Calculated properties

At the MS-B86bl level, Ag4 Al6 Ir1 Ni1 in #99 shows a near-Fermi-level density of states (DOS, window half-width ≈ 0.4 eV) of 0.313 states/eV per atom.
At the BEEF-vdW level, Ag2 Ge1 Mg1 Se4 in #40 shows a near-Fermi-level density of states (DOS, window half-width ≈ 0.4 eV) of 0.406 states/eV per atom.